[r2SCAN+rVV10] bare TiN(100), reaction Mo(MeCp)(CO)2(NO) → O* + C8H7MoNO2* (Mo(MeCp)(CO)2(NO) = dicarbonyl(methylcyclopentadienyl)(nitrosyl)molybdenum) at a full inhibitor layer of aniline (bound by aniline → C6H6N* + ½ H2; 4.5 per nm²), less one molecule per cell,, 1.78 nm² cell (remark: not checked against measurements; other bonds change too): reaction energy before product desorption, relative to the separated reactants = -3.51 eV
[r2SCAN+rVV10] clean Ir(111), reaction RuCp2 → C10H9Ru* + H* (by C-H scission; RuCp2 = bis(cyclopentadienyl)ruthenium), 1.02 nm² surface unit cell: d_TS(C–H) of the bond cleaved in the reaction = 1.40 Å, lower bound on ν_imag of the transition state = 500 cm⁻¹, ΔZPE‡ relative to the separated reactants = -0.23 eV
[RPBE//r2SCAN+rVV10] clean Co(0001), reaction Ru(PhEt)(Et-chd) → Ru(PhEt)* + Et-chd* (Ru(PhEt)(Et-chd) = (1-ethyl-1,4-cyclohexadiene)(ethylbenzene)ruthenium), 1.47 nm² surface unit cell (remark: not checked against measurements): reaction energy from the separated reactants to the adsorbed products, with the surface annealed = -0.31 eV
[transition-state theory on rev-vdW-DF2//r2SCAN+rVV10] bare Ru(0001), reaction CoCp2 → C10H9Co* + H* (by C-H scission; CoCp2 = bis(cyclopentadienyl)cobalt) at a full inhibitor layer of acetic acid (bound by AcOH → C2H3O2* + ½ H2; 7.6 per nm²), less one molecule per cell,, 1.57 nm² cell, gas at 10 Pa (remark: not checked against measurements; assumes that the H is carried off; with estimated vibrations): base-10 logarithm of the per-site net rate in s⁻¹ at 150 °C, assuming no competing reactions = -22.2, base-10 logarithm of the per-site net rate in s⁻¹ at 250 °C, assuming no competing reactions = -18.2, base-10 logarithm of the per-site net rate in s⁻¹ at 350 °C, assuming no competing reactions = -15.2
[transition-state theory on rev-vdW-DF2//r2SCAN+rVV10] clean W(110), reaction Mo(cht)(CO)3 → C10H7MoO3* + H* (by C-H scission; Mo(cht)(CO)3 = tricarbonyl(cycloheptatriene)molybdenum) at a full inhibitor layer of aniline (bound by aniline → C6H6N* + ½ H2; 2.7 per nm²), less one molecule per cell,, A = 1.48 nm², P = 10 Pa (remark: not checked against measurements; assumes that the H is carried off; with estimated vibrations): base-10 logarithm of the per-site net rate in s⁻¹ at 150 °C, assuming no competing reactions = 4.2, base-10 logarithm of the per-site net rate in s⁻¹ at 250 °C, assuming no competing reactions = 3.8, base-10 logarithm of the per-site net rate in s⁻¹ at 350 °C, assuming no competing reactions = 2.7
[rev-vdW-DF2//r2SCAN+rVV10] bare Cu(111), reaction CoCp(CO)2 → Co(CO)2* + C5H5* (CoCp(CO)2 = dicarbonyl(cyclopentadienyl)cobalt) at a full inhibitor layer of aniline (bound by aniline → C6H6N* + ½ H2; 5.4 per nm²), less one molecule per cell,, 1.48 nm² cell (remark: not checked against measurements; a product has no bond to the surface, and might desorb; the inhibitors move aside, over an unknown barrier): reaction energy before product desorption, relative to the separated reactants = 1.91 eV
[HSE06-D3(BJ)//r2SCAN+rVV10] amorphous HfO2 with 6.7×10¹⁴ OH/cm², reaction O-H* + HfCl4 → O-HfCl3* + HCl at a full inhibitor layer of methanethiol (bound by MeSH + OH* → CH3S* + H2O; 3.3 per nm²), less one molecule per cell,, 1.19 nm² surface unit cell (remark: not checked against measurements; one patch of a glass that a learned potential made): reaction energy from the separated reactants to the separated products = -0.74 eV
[ωB97M-V//r2SCAN+rVV10] amorphous SiO2 with 4.1×10¹⁴ OH/cm², reaction O-[C3H9Si]* + Y(MeCp)3 → O-Y(MeCp)2* + [C3H9Si]MeCp (Y(MeCp)3 = tris(methylcyclopentadienyl)yttrium) at a full inhibitor layer of (dimethylamino)trimethylsilane (bound by SiMe3(NMe2) + H* → SiC3H9* + C2H7N; 2.8 per nm²), less one molecule per cell,, 1.45 nm² surface unit cell (remark: not checked against measurements; one patch of a glass that a learned potential made; the slab has a lower form): reaction energy before product desorption, relative to the separated reactants = 0.12 eV, reaction energy from the separated reactants to the separated products = 0.23 eV
[optB88-vdW//r2SCAN+rVV10] β-Si3N4(0001) with 6.0 Si-H and 6.0 NH per nm², reaction Si-H* + HfCp(NMe2)3 → Si-Hf(C5H5)(NMe2)2* + HNMe2 (HfCp(NMe2)3 = (cyclopentadienyl)tris(dimethylamido)hafnium), 1.50 nm² cell (remark: not checked against measurements): reaction energy from the separated reactants to the separated products = 0.71 eV
[transition-state theory on HSE06-D3(BJ)//r2SCAN+rVV10] hydroxylated monoclinic ZrO2(-111) with 4.5 bridging OH nm⁻², reaction Zr(NMe2)4 → Zr(NMe2)3* + NMe2* (Zr(NMe2)4 = tetrakis(dimethylamido)zirconium) at a full inhibitor layer of butanethiol (bound by BuSH + OH* → C4H9S* + H2O; 3.0 per nm²), less one molecule per cell,, A = 1.33 nm², P = 10 Pa (remark: not checked against measurements; a lower path may exist; from a constrained structure, not a true saddle; the rate leaves out the wait in a deeper state, so may be far too fast; the top may be a constrained point on the way into the layer; the top of the way in, as none of the reaction's own was located; with estimated vibrations): log10[k(250 °C)/s⁻¹] for the adsorbed precursor state reacting = 7.4
[transition-state theory on HSE06-D3(BJ)//r2SCAN+rVV10] rutile SnO2(110) with 4.7 nm⁻² terminal OH and 4.7 nm⁻² bridging OH, MoCl5 adsorbed, A = 1.29 nm², P = 10 Pa (remark: not checked against measurements; includes a surface proton's move; sensitive to the slab's thickness): log10 of the equilibrium fractional coverage by the intact molecule at 250 °C, ignoring reactions = 0.0
[r2SCAN+rVV10] amorphous MoO3 with 4.1 OH per nm² (a model of molybdenum's native oxide), carrying the product of Ru(cymene)(chd) → Ru(cymene)* + chd, reaction Ru(cymene)* + H2 → Ru(H2)* + cymene, 1.46 nm² surface unit cell (remark: not checked against measurements; a lower path may exist; from a constrained structure, not a true saddle; one patch of a glass that a learned potential made; the precursor's own reaction is doubtful): saddle-point energy relative to the isolated reactants = 0.90 eV
[rev-vdW-DF2//r2SCAN+rVV10] Si0.5Ge0.5(100)-(2×1), with one H on each dimer atom, reaction MoF6 → MoF5* + F* (opening one of the surface's Si-Ge bonds), 1.22 nm² cell (remark: r2SCAN+rVV10 missed its lab check on barriers; a spin crossing wasn't calculated; from a constrained structure, not a true saddle; its electronic state is in doubt; one random arrangement of the alloy; the path was followed in a higher electronic state): saddle-point energy relative to the isolated reactants = 0.41 eV
[transition-state theory on HSE06-D3(BJ)//r2SCAN+rVV10] non-crystalline Al2O3 with an areal fluorine density of 7.2 atoms nm⁻², reaction F* + Hf(NEtMe)4 → NEtMe* + HfF(NEtMe)3 (Hf(NEtMe)4 = tetrakis(ethylmethylamido)hafnium), A = 2.22 nm², P = 10 Pa (remark: r2SCAN+rVV10 missed its lab check on sticking probabilities; a lower path may exist; includes a rearrangement of the surface; one patch of a glass that a learned potential made; the saddle may be that of another motion; the slab has a lower form; with estimated vibrations): base-10 logarithm of the per-site net rate in s⁻¹ at 150 °C, assuming no competing reactions = -18.0, base-10 logarithm of the per-site net rate in s⁻¹ at 250 °C, assuming no competing reactions = -12.1, base-10 logarithm of the per-site net rate in s⁻¹ at 350 °C, assuming no competing reactions = -8.1, base-10 logarithm of the per-site net rate in s⁻¹ at 450 °C, assuming no competing reactions = -6.2
[transition-state theory on optB88-vdW//r2SCAN+rVV10] AlN(0001), with NH2 on three in four of the top Al atoms and NH3 on the rest, carrying the product of N-H* + MoCp2H2 → N-MoH2(C5H5)* + CpH, H2 adsorbed, A = 1.00 nm², P = 10 Pa (remark: not checked against measurements; the polar slab has an unscreened field; the precursor's own reaction is doubtful): log10 of the equilibrium fractional coverage by the intact molecule at 250 °C, ignoring reactions = -7.6
[optB88-vdW//r2SCAN+rVV10] clean Ta(110), reaction Ru(EtCp)2 → C14H17Ru* + H* (by C-H scission; Ru(EtCp)2 = bis(ethylcyclopentadienyl)ruthenium), 1.23 nm² surface unit cell (remark: not checked against measurements): reaction energy before product desorption, relative to the separated reactants = -3.93 eV